Formula & Space group & Case & Theory & Remark & Result \\
\hline
gas-phase bond fission of Ta(SiH$_{3}$)Cl$_{4}$ yielding Ta(SiH$_{3}$)Cl$_{3}$ + Cl & - & - & ωB97M-V//ωB97X-D3(BJ) & not checked against measurements & BDE(0 K) 3.80 eV \\
bixbyite In2O3 & Ia-3 & vacancy of O next to a vacancy of O, in its lowest form at each charge & DFT (r2SCAN) & the pair may not be bound; its two charges lie on unlike sites or axes; not checked against measurements & E(4+/2+) - E$_{VBM}$ 0.73 eV; linear pressure coefficient of ε(+4/+2) − E$_{VBM}$ -25 meV/GPa; d[E$_{C}$ − ε(+4/+2)]/dP 59 meV/GPa \\
C adatom on Ru(0001) precovered with 3.9 O atoms per nm² & - & simulation cell of 1.02 nm² in the surface plane & rev-vdW-DF2 & - & net charge of the adsorbed species by Bader analysis -0.63 e; change in work function due to adsorption 0.23 eV; highest unscaled harmonic adsorbate frequency ω$_{max}$ 583 cm^-1 \\
a free-standing (010) film of 6 cation layers cut from monoclinic (P21/c) HfO2 & - & with 4 H2O taken up on each face per 26 Å² cell & r²SCAN+rVV10 & not checked against measurements & mean QTAIM charge of the cations in cation plane 1 from the surface (top and bottom averaged) 2.67 e; mean QTAIM charge of the cations in cation plane 2 from the surface (top and bottom averaged) 2.65 e; mean QTAIM charge of the cations in cation plane 3 from the surface (top and bottom averaged) 2.65 e \\
gold grain-boundary diffusion along the CSL Σ5 (310)[001] symmetric tilt boundary in face-centred cubic copper & - & - & DFT-PBEsol & the same calculation in r2SCAN missed its lab check & diffusion activation energy along [001], including any defect formation 1.48 eV; diffusion activation energy along [1$\bar{3}$0], including any defect formation 1.64 eV; activation energy difference relative to bulk diffusion, along the easiest direction -0.45 eV; segregation-corrected activation energy difference, Q$_{gb}$ + E$_{seg}$ − Q$_{bulk}$ (easiest direction) -1.13 eV \\
dissociative (e,2e) ionization of gas-phase SiH(SH) to SH⁺ and neutral SiH & - & - & B2GP-PLYP-D3(BJ)//ωB97X-D3(BJ) & not checked against measurements & 0 K thermochemical limit for the reaction 14.04 eV \\
H$_{3}$O⁺-assisted hydrolytic B–F bond scission in aqueous [B(OH)$_{3}$–F]⁻ & - & 3 extra explicit H2O, [etchant] = 1 M, dissociative mechanism & B3LYP-D4/C-PCM & this method missed its lab check & rise in G at 25 °C evaluated between the same two points as the ωB97M-V barrier 33.0 kJ/mol \\
the aqueous conversion of [Fe(NO3)2(H2O)4]⁺ (octahedral, sextet, ligand bound by 2 O) to [Fe(NO3)2(H2O)3]⁺ (pentagonal bipyramidal, sextet, ligand bound by 4 O) & - & balanced by liquid water; ligand, in any protonation state: nitrate & LC-ωPBE-D3(BJ)/SMD//B3LYP-D4 with no outer waters & not checked against measurements & standard Gibbs energy change (ΔG°, 25 °C) -22.0 kJ/mol \\